Calculated properties

1. α-cristobalite SiO2(101) with 4.9 single silanols per nm², reaction O-H* + BCl3 + pyridine → O-BCl2* + pyridine·HCl (first ligand exchange), 1.63 nm² cell: HSE06-D3(BJ)//r2SCAN+rVV10 (remark: r2SCAN+rVV10 missed its lab check on barriers; a higher saddle may lie on the way; the saddle covers only a later part of the step; the saddle covers only part of the step) back-reaction barrier from the surface-bound products 0.03 eV
2. O3≡Si• dangling bond near the SiO2/Si0.5Ge0.5(001) interface, with the Si0.5Ge0.5 pseudomorphically strained to Si, 3.6 Å into the amorphous SiO2 from interface 2, total charge 0, reaction: Si• + NH3 → Si-NH2 + H: HISS (remark: one path at one site in one model; the bonds that change differ from those named; an end point may not be fully relaxed; more than one step, with one saddle converged; the products have a lower arrangement; not checked against measurements) activation energy of the reverse reaction 0.36 eV
3. pristine GaAs(110), etch step *AsH2 + *AsH → *As + AsH3(g) (AsH3 forming from AsH2 and a neighbouring AsH; once the site has reacted with 3 HF), A_cell = 1.35 nm²: HSE06-D3(BJ)//r2SCAN+rVV10 (remark: not checked against measurements; a higher saddle may lie on the way; the initial surface may have a lower form; the product's form varies between like surfaces; the reference surface relaxed to a lower form; the saddle covers only a later part of the step; the saddle covers only part of the step) energy barrier for the back reaction from the adsorbed product complex 1.25 eV
4. amorphous InGaZnO4 (bare surface), etch step COF2(g) → COF (on 1 Ga and 1 O) + F (on 2 Zn), with the surface's O-Ga and In-O formed (COF2 breaking its C-F bond), A_cell = 1.16 nm²: r2SCAN+rVV10 (remark: not checked against measurements; a higher saddle may lie on the way; one patch of a glass that a learned potential made; the path starts from an adduct; the saddle covers only a later part of the step; the saddle covers only part of the step) activation energy of the reverse reaction 0.74 eV
5. F-terminated Si(100)-(2×1) (one F per dimer atom), etch step ClF(g) → Cl (on the site's own Si) + F (on a further Si and a further Si), with the surface's Si-Si parted (the first reaction of ClF near the Si-Si dimer bond of (*Si)2(*SiF)SiF), A_cell = 1.18 nm²: HSE06-D3(BJ)//r2SCAN+rVV10 (remark: r2SCAN+rVV10 missed its lab check on barriers; another bond may react more easily) activation energy of the reverse reaction 4.06 eV
6. unmodified (001) face of monoclinic-phase HfO2, etch step Br2(g) → Br (on 1 Hf and 1 O) + Br (on 2 Hf), with the surface's Hf-O formed, and Hf-O parted (Br2 breaking its Br-Br bond), 1.06 nm² slab cell: HSE06-D3(BJ)//r2SCAN+rVV10 (remark: not checked against measurements; a higher saddle may lie on the way; the saddle covers only a later part of the step; the saddle covers only part of the step; the surface is metastable, as it has a lower form) E_a,rev 0.47 eV
7. pristine (010) facet of β-phase Ga2O3, etch step *OH + *OH → *O + H2O(g) (H2O forming from OH and a neighbouring OH; once the site has reacted with 2 HF), A_cell = 1.37 nm²: RPBE//r2SCAN+rVV10 (remark: not checked against measurements; a higher saddle may lie on the way; the initial surface may have a lower form; the product is barely a minimum; the saddle covers only a later part of the step; the saddle covers only part of the step; the surface is metastable, as it has a lower form) energy barrier for the back reaction from the adsorbed product complex 0.08 eV
8. Si dangling bond backed by C_2O in the interface region of SiO2 on the 3C-SiC(001) substrate, 0.8 Å into the 3C-SiC from interface 1, total charge 0, reaction: Si• + H2O → Si-OH + H: LC-ωPBE (remark: one path at one site in one model; the bonds that change differ from those named; a higher saddle may be missing; the products have a lower arrangement; not checked against measurements) activation energy of the reverse reaction 1.01 eV
9. unmodified (001) face of monoclinic-phase WO3, ligand transfer O* + Hacac → O-H* + acac*, which hands acac to a top W atom (originally bonded to 5 O), 1.08 nm² slab cell: HSE06-D3(BJ)//r2SCAN+rVV10 (remark: not checked against measurements; a higher saddle may lie on the way; a lower path may exist; its electronic state is in doubt; other bonds change too; the saddle covers only part of the step; the saddle may be that of another motion) E_a,rev 0.15 eV
10. H-covered Si0.5Ge0.5(100) surface (2×1, 1 H on each dimer atom), etch step (*Ge)2(*SiH)Ge• + IF5(g) → (*Ge)2(*SiH)GeF + IF4(g) (the dangling bond taking F from IF5), A_cell = 1.22 nm²: r2SCAN+rVV10 (remark: this method missed its lab check on barriers; a barrierless path may exist; one random arrangement of the alloy; other bonds change too; semilocal DFT tends to lower or remove radicals' barriers) energy barrier for the back reaction from the adsorbed product complex 2.26 eV, effective barrier (largest energy rise from an earlier to a later state along the pathway, including desorption) 1.64 eV
11. bare (101) surface of anatase TiO2, reaction Ti(OiPr)4 → Ti(OiPr)3* + OiPr* (dissociative adsorption), in-plane supercell area 1.16 nm²: HSE06-D3(BJ)//r2SCAN+rVV10 (remark: r2SCAN+rVV10 missed its lab check on barriers; a higher saddle may lie on the way; crowded by its periodic images; the saddle covers only a later part of the step; the saddle covers only part of the step) reverse reaction barrier 0.25 eV
12. bare monoclinic ZrO2(001), etch step *OH + *OH → *O + H2O(g) (H2O forming from OH and a neighbouring OH; once the site has reacted with 2 HCl), 1.07 nm² cell: HSE06-D3(BJ)//r2SCAN+rVV10 (remark: not checked against measurements; the initial surface may have a lower form; the product is barely a minimum; the surface is metastable, as it has a lower form) energy barrier for the back reaction from the adsorbed product complex 0.01 eV
13. Ge2O≡Si• center near the interface of HfO2/SiO2 with Si0.75Ge0.25(001) coherently strained to Si, 0.4 Å into the Si0.75Ge0.25 from interface 4, the lower (001) face of Si0.75Ge0.25 against SiO2, total charge 0, reaction: Si-H + H2S → Si-SH + H2: HISS (remark: one path at one site in one model; more than one step, with one saddle converged; the products have a lower arrangement; not checked against measurements) activation energy of the reverse reaction 1.18 eV
14. bare GaN(10-10) surface, reaction Mg(C5H5)2(g) → MgC5H5* + C5H5* (dissociative adsorption; MgC5H5 goes to the N atom and C5H5 to the Ga atom) at two top atoms that face each other across a trough (bare Ga and bare N), in-plane supercell area 1.32 nm²: rev-vdW-DF2//r2SCAN+rVV10 (remark: r2SCAN+rVV10 missed its lab check on barriers; a higher saddle may lie on the way; a lower path may exist; crowded by its periodic images; the saddle covers only a later part of the step; the saddle covers only part of the step) reverse reaction barrier 0.16 eV
15. a regular Hf-O bond near the interface of HfO2 on Ge(001), 1.8 Å into the amorphous HfO2 from interface 1, the upper (001) face of Ge against HfO2, total charge 0, reaction: among the atoms of Hf-O + H2O, a step that breaks Ge-Ge, O-Hf, O-Hf, Hf-O and O-H and forms Ge-O, Hf-O, Hf-O and O-H: r2SCAN+rVV10 (remark: one path at one site in one model; a more direct path may be much lower; an end point may not be fully relaxed; not checked against measurements) activation energy of the reverse reaction 2.42 eV
16. Al0.25Ga0.75N (10-10) surface, otherwise clean, reaction Mg(C5H5)2(g) + NH2* → NH(MgC5H5)* + C5H6(g) (exchange with a surface group; the two bonds swap partners) at a surface Ga atom, H bonded to a neighbouring N, A = 1.29 nm² per cell: rev-vdW-DF2//r2SCAN+rVV10 (remark: not checked against measurements; a higher saddle may lie on the way; crowded by its periodic images; one random arrangement of the alloy; the saddle covers only a later part of the step; the saddle covers only part of the step) reverse barrier height with respect to the products in their adsorbed state 0.63 eV
17. near-interfacial V_O in Si0.5Ge0.5(001)/SiO2/HfO2 (Si0.5Ge0.5 pseudomorphic to Si), 0.3 Å into the Si0.5Ge0.5 from interface 1, the upper (001) face of Si0.5Ge0.5 against SiO2, total charge 0, reaction: Si-Si + HF → Si-F + H-Si: r2SCAN+rVV10 (remark: one path at one site in one model; an end point may not be fully relaxed; more than one step, with one saddle converged; not checked against measurements) activation energy of the reverse reaction 1.75 eV
18. bare GaP(110), etch step *PH2 + *PH → *P + PH3(g) (PH3 forming from PH2 and a neighbouring PH; once the site has reacted with 3 HF), 1.25 nm² cell: rev-vdW-DF2//r2SCAN+rVV10 (remark: not checked against measurements; the initial surface may have a lower form; the product's form varies between like surfaces) energy barrier for the back reaction from the adsorbed product complex 0.31 eV
19. clean GaSb(110), reaction As(CH3)3(g) → As(CH3)2* + CH3* (dissociative adsorption; As(CH3)2 goes to the Sb atom and CH3 to the Ga atom) at two bonded surface atoms (bare Ga and bare Sb), 1.58 nm² cell: r2SCAN+rVV10 (remark: this method missed its lab check on barriers; a lower path may exist; one fragment hasn't reached its own site; other bonds change too) reverse reaction barrier 0.01 eV
20. bare MgO(100), etch step CCl4(g) → CCl3 (on 2 Mg) + Cl (on 2 Mg), where the CCl3 is held only through its Cl, with no bond from its C to the surface (CCl4 breaking its C-Cl bond), 1.41 nm² cell: HSE06-D3(BJ)//r2SCAN+rVV10 (remark: not checked against measurements; a far lower form of the product probably exists; the saddle may be that of another motion) activation energy of the reverse reaction 0.03 eV